Simulation summary

PBEsol on HSE06 geometries gives a C–C defect pair (C_B–C_B) in c-BN (charge +1, spin 1/2, about Cs symmetry, nucleus: B with 4 N at 1.54 to 1.60 Å, 2.55 Å from the atom with the most spin, mean of 2 alike) an isotropic ¹¹B hyperfine coupling constant of 4.38 MHz, an axial part b of the boron-11 hyperfine tensor (where A∥ = a + 2b) of 1.10 MHz, a C_Q(¹¹B) of 0.50 MHz and a spin density integrated over the atom's Voronoi cell of 0.010 electrons.